Crystal, Symmetry, System, Method, Result
ordered Ge0.5Si2.5N4, F-43m, at 6 GPa, HSE06, calculated bandgap energy 4.95 eV
CoAgP, P4/nmm, -, r²SCAN, ρ 7.842 g/cc; nearest-neighbor distance averaged over all atoms 2.322 Å; lattice constant a 3.772 Å; c lattice constant 5.886 Å; avg. 1NN shell distance (Ag site) 2.525 Å
ZnCoRhTa, I-4m2, at 20 GPa, r²SCAN, lattice constant a 3.909 Å; c lattice constant 6.605 Å; ρ 13.43 g/cc; nearest-neighbor distance averaged over all atoms 2.559 Å
CsAg2I3, Immm, -, M06-SX, calculated Eg^dir 3.277 eV; hole effective mass (harmonic mean over directions) 0.582 m_e